Experiment gives Ti (P63/mmc) a = 2.95, c = 4.683 Å (293 K) and a density of 4.51 g/cm³ (α, hexagonal close-packed, 298 K). PBEsol predicts that α-titanium (P6_3/mmc) has an a-axis lattice constant of 2.897 angstrom, a lattice parameter c of 4.577 angstrom, a mass density of 4.779 g cm⁻³, an avg. NN distance rNN of 2.835 angstrom and a minimum distance from Ti to any other atom of 2.835 angstrom.

PBEsol gives rhombohedral Pb2Mg2As3P (R3m) a volume per atom of 28.2 Å3/atom.

r²SCAN gives CuAu-ordered InGaSb2 (P-4m2) a volume per atom of 32.0 Å3/atom.

PBEsol+D3 gives monoclinic ZnMgCl4 (C2/m) a calculated direct gap Eg,dir of 4.678 eV.